Cu6SrF8 (space group R-3, rhombohedral), under biaxial strain of +1.5% in the (0001) plane by DFT (r2SCAN) => lattice constant a 8.671 Å, lattice constant c 8.678 Å, density 5.474 g/cm³, mean distance to the nearest neighbour 2.002 Å, shortest distance from Cu to its first shell of neighbours 1.957 Å, longest distance from Cu to its first shell of neighbours 2.163 Å
SnTi4SiC2 (space group P-6m2, hexagonal) by DFT (PBEsol) => density of states within about 0.2 eV of the Fermi level 0.400 states/eV per atom